Compound & Symmetry & Case & Functional & Remark & Result \\
\hline
Cu7 Fe1 & I4/mmm & - & PBEsol & - & polycrystalline transverse sound velocity 2.572 km s⁻¹; Debye characteristic temperature from elastic data 382.2 K \\
Hf3 S5 Se3 Zr1 & P3m1 & - & PET-OMAD-S+D3(BJ) (machine-learned potential) & - & formation energy per atom -1.56 eV atom⁻¹ \\
Al6 Mn1 Zn2 & P-62c & - & PBEsol & - & magnetization M 0.03 μB/atom \\
Hf3 S2 Se2 Te2 & P3m1 & shear strain of +1.8% between the [1-100] and [0001] directions & v2-sregTM & - & near-Fermi-level density of states (DOS, window half-width ≈ 0.2 eV) 0.199 states/eV per atom \\
Cu2 Lu1 Mg1 & P4/mmm & - & PBEsol & - & softest optical mode frequency at q = 0 (negative if unstable) 111.4 cm-1 \\
Ba2 Ga3 Ge1 & Imm2 & - & PBEsol & - & formation energy per atom -0.55 eV atom⁻¹ \\
Co4 Ni4 Pd4 Pt1 & I4/m & - & PBEsol & - & theoretical band-gap energy 0.00 eV \\
PbZrO3 & Amm2 & +3% shear strain between [100] and [010] & HSE06 & - & electron effective mass 0.35 m_0 \\
VAu3 & P63/mmc & - & LDA & - & maximum local spin moment 2.190 Bohr magnetons \\
Ag3 Al1 Ga2 S6 & P31c & +0.8% uniaxial strain parallel to [11-20] & PBEsol & - & theoretical band-gap energy 0.97 eV \\
tungsten (W) & - & under uniaxial strain of -2.25% in the [111] direction, other dimensions fixed & LDA & - & mean carrier speed at the Fermi energy 8.217 10⁵ m/s \\
iridium monosilicide (IrSi) & Pm-3m & in the CoSi lattice & SevenNet-l3i5 (machine-learned potential) & - & C11 842.3 GPa; C12 949.2 GPa; C44 123.9 GPa \\
monoclinic Cu2SiS3 & Cc & +1.8% shear strain between [100] and [010] & PBEsol & - & hole effective mass (harmonic mean over directions) 0.530 m_0; energy relative to the unstrained structure 0.737 meV per atom; shearing stress (τ) 0.768 GPa \\
MgCd2SnO4 & Imm2 & at 20 GPa & r2SCAN & - & longest Mg–neighbour distance in the first coordination sphere 1.981 Å; volume change -29.68 % \\
Cd2InSbO6 & R3 & - & MACE-MPA-0 (machine-learned potential) & - & incompressibility 141 GPa \\
Co4 Ga3 Zn1 & P4/mmm & - & PBEsol & - & volume 11.4 Å³/atom \\
Cd1 Cu2 O2 Si1 Te2 & C2 & - & r2SCAN & - & average O-site bond length (4 nearest neighbors) 2.130 Å \\
Hg2Zn5S7 & I-4m2 & - & PBEsol & - & volume 20.8 Å³/atom \\
Cu4Zn2SiGeSe4Te4 & Amm2 & on the lattice of Cu4Zn2SiGeS4Te4 & HSE06 & - & theoretical minimum direct band gap 0.565 eV \\
Fe2 I2 O4 Sr3 & I4/mmm & - & r2SCAN & - & formation energy per atom -2.16 eV atom⁻¹ \\
ZrRuFeSi & F-43m & - & WC & doubtful: the gap is so narrow that the bands may be inverted & hole effective mass (harmonic mean over directions) 0.209 m_0 \\
nickel carbodiimide (NiCN₂) & P6₃/mmc & - & PBEsol & - & formation energy per atom 0.23 eV atom⁻¹ \\
Cu3AgZn2Si2Te8 & C2 & +0.5% biaxial strain in the (010) plane & ωB97X & - & theoretical band-gap energy 5.12 eV \\
Sr3GeO & Pnma & at 4 GPa & HSE06 & - & theoretical minimum direct band gap 0.708 eV; optical transition energy (median) 2.892 eV \\
As7 B3 Ga4 & R3 & - & MACE-MPA-0 (machine-learned potential) & - & softest optical mode frequency at q = 0 (negative if unstable) 77.21 cm-1 \\
O8 Pb3 Sb2 & C2/m & +3% (001) biaxial strain, out-of-plane dimension fixed & r2SCAN+rVV10 & - & average nearest-neighbor distance ⟨dNN⟩ 2.036 Å; min. Sb–1NN distance 1.911 Å; longest Sb–neighbour distance in the first coordination sphere 1.953 Å \\
C4 Hf5 O1 & R-3m & -2% uniaxial strain parallel to [11-20] & PET-MAD-S 1.6 (machine-learned potential) & - & energy relative to the unstrained structure 5.753 meV per atom; applied uniaxial stress (σ > 0 for tension) -7.380 GPa \\
S2 Sb2 Se1 & - & atomically thin sheet, -1.5% in-plane biaxial strain & PBEsol+D3(BJ) & - & electron effective mass 0.21 m_0 \\
post-aragonite calcium carbonate & - & at 8 GPa & LDA & - & hole effective mass (harmonic mean over directions) 1.305 m_0 \\
MgInVCl6 & P312 & - & HSE12s & - & theoretical band-gap energy 0.00 eV \\
Ca2 Cr1 O4 & I4/mmm & - & PBEsol+DMFT & - & maximum long-time d-shell magnetic moment in the paramagnetic phase 1.743 Bohr magnetons; maximum instantaneous local moment of a d shell 2.282 Bohr magnetons; quasiparticle mass enhancement 3.439 \\
Ge3 Si4 Sn1 & Pmm2 & - & SevenNet-l3i5 (machine-learned potential) & - & volume 23.2 Å³/atom \\